DFT results

Compound, Symmetry, Method, Result
Cs2HgGaI3, "Immm, No. 71", r2SCAN+rVV10, Cs 5p PDOS per atom integrated over occupied states 6.0; band center ε_5p − EF of occupied Cs states -9.40 eV; Hg 5d PDOS per atom integrated over occupied states 9.9; band center ε_5d − EF of occupied Hg states -7.65 eV; Ga 4s PDOS per atom integrated over occupied states 1.7; band center ε_4s − EF of occupied Ga states -5.74 eV
CsTlMnBr4, P21/m, DFT-HSE06, maximum absolute site-projected moment within Mn spheres 4.38 Bohr magnetons
Ni7Pt3, "C2/m, No. 12", DFT-r2SCAN, C44 123 GPa; C55 75.2 GPa; C66 107 GPa; C15 15.3 GPa; C25 0.2 GPa; C35 -25.6 GPa
RbCeS2Cl, P21/m, r2SCAN+rVV10, shortest Ce–S bond length 2.66 angstrom; shortest Ce–Cl bond length 2.67 angstrom; shortest Rb–Cl bond length 3.21 angstrom